Simulation summary

## NaLiZnTe2 (P3m1)
r²SCAN results
ΘD (elastic): 208.2 K

## ScGe (P21/m)
HSE results
ΘD (elastic): 440.9 K

## Sr2LaF8 (#71)
GGA-PBEsol results
ΘD (elastic): 362.4 K

## YZrN2 (#166)
GGA-PBEsol results
ΘD (elastic): 681.1 K

## YAgS2 (P3m1)
GGA-PBEsol results
ΘD (elastic): 237.7 K

## ScInMnMoO6 (R3)
PET-OMat-S (machine-learned potential) results
ΘD (elastic): 417.9 K

## Sc3Au2Al2Zn2 (#8)
MACE-MPA-0 (machine-learned potential) results
ΘD (elastic): 310.5 K

## ordered LiIn2BiSe1.5S0.5 (#5)
r²SCAN results
ΘD (elastic): 181.5 K

## NbRuRhAl (P4mm)
GGA-PBEsol results
ΘD (elastic): 432.0 K

## TaMn5 (Cmmm)
PET-OMat-S (machine-learned potential) results
ΘD (elastic): 393.9 K

## ordered Mg0.5Zn0.5TiO3 (#146)
PET-MAD-S 1.6+D3(BJ) (machine-learned potential) results
ΘD (elastic): 644.4 K

## Y4BS3 (#65)
r²SCAN results
ΘD (elastic): 445.2 K

## W3Ta3Al2 (#25)
PET-OMAD-S (machine-learned potential) results
ΘD (elastic): 335.0 K

## Y8IrZn2 (#12)
GGA-PBEsol results
ΘD (elastic): 211.9 K

## RuP (#12)
GGA-PBEsol results
ΘD (elastic): 327.6 K

## ordered Cd0.8Zn0.2S (#160)
GGA-PBEsol results
ΘD (elastic): 235.5 K

## SrY4Pt4 (#12)
PET-OMAD-S (machine-learned potential) results
ΘD (elastic): 190.0 K

## YZr2Ga (Cmcm)
GGA-PBEsol results
ΘD (elastic): 263.4 K

## MoCo2Ni (#69)
HSE results
ΘD (elastic): 541.6 K

## Sr2UAg2S5 (#12)
MACE-MPA-0 (machine-learned potential) results
ΘD (elastic): 225.3 K

## Mn2Te3 (#193)
GGA-PBEsol results
ΘD (elastic): 249.2 K

## TaAu2 (#65)
GGA-PBEsol results
ΘD (elastic): 256.0 K

## ordered CsKTe0.75Se0.25 (#107)
r²SCAN results
ΘD (elastic): 117.2 K

## Rb3TaS2Se2 (Fmm2)
r²SCAN results
ΘD (elastic): 134.3 K